Formula; Space group; Case; Theory; Remark; Result
SnNbS2; P63/mmc; -; r2SCAN; -; phonon energy at which the cumulative resistivity at 77 K reaches 50% of its total 7.8 meV
CuAu-ordered Ga2AsP; -; 300 K; r2SCAN; -; "wavenumber below which vibrational modes carry 50% of the heat current 56 cm^-1; wavenumber below which vibrational modes carry 90% of the heat current 114 cm^-1"
Sc2TeSe2; Immm, orthorhombic; -; r²SCAN + SOC; The undoped crystal's own electrons and holes change the coefficient by 10 μV/K or more up to 10¹⁸ per cm³ at 900 K, and the second set's often at heavier doping and lower temperature too. Those values hang on the gap, and on giving electrons and holes the same relaxation time. r2SCAN usually makes a gap too narrow. HSE06 gives these bands a gap of 1.16 eV; "intrinsic a-axis conductivity normalised by the relaxation time τ at 600 K 0.0042 ×10¹⁸ per Ω m s; intrinsic a-axis conductivity normalised by the relaxation time τ at 900 K 0.091 ×10¹⁸ per Ω m s; intrinsic b-axis conductivity per unit relaxation time (σ_b/τ) at T = 600 K 0.0023 ×10¹⁸ per Ω m s; intrinsic b-axis conductivity per unit relaxation time (σ_b/τ) at T = 900 K 0.053 ×10¹⁸ per Ω m s; undoped conductivity σ along lattice vector c divided by scattering time τ at 600 K 0.0025 ×10¹⁸ per Ω m s; undoped conductivity σ along lattice vector c divided by scattering time τ at 900 K 0.061 ×10¹⁸ per Ω m s"
Ba3Lu4O9; R3, rhombohedral; -; r2SCAN; -; "maximum Pockels coefficient r_max 2.79 pm/V; largest product of the cubed refractive index and the Pockels coefficient 22.0 pm/V; largest n³r divided by the dielectric constant along the field 1.10 pm/V"
CdAl4As4Se; R3m, rhombohedral; 600 K; r2SCAN; -; "grain-interior phonon thermal conductivity parallel to a at 100 nm grain size 6.6 W m-1 K-1; single-grain lattice thermal conductivity κ_l (b axis, 100 nm grain) 6.6 W m-1 K-1; lattice contribution to the thermal conductivity along c within one grain of size 100 nm 1.2 W m-1 K-1"
SrGe2F6; C2/m, monoclinic; -; r²SCAN+rVV10 and r²SCAN; -; "most intense Raman peak 127 cm^-1; percentage contribution of the strongest mode to the total integrated Raman intensity 35; scattering efficiency per unit path length and solid angle of the strongest Raman peak 110 ×10⁻⁹ per cm per sr; Raman scattering efficiency dS/dΩ summed over all modes 320 ×10⁻⁹ per cm per sr; average ion-clamped dielectric constant 2.60"
Ba2Sb; I4/mmm; -; r2SCAN; -; "electrical resistivity along the a axis at 300 K 77 micro-ohm cm; c-axis resistivity at 300 K 1100 micro-ohm cm"
MnSO4; Pmn21; -; r²SCAN+U; -; "high-frequency edge of the phonon DOS 1271 cm^-1; highest Γ-point LO phonon wavenumber 1266 cm^-1; DOS-weighted average phonon frequency ω_av 483 cm^-1; θ_D (from mean phonon frequency) 927 K; maximum phonon gap 312 cm^-1; ZPVE 89.9 meV per atom"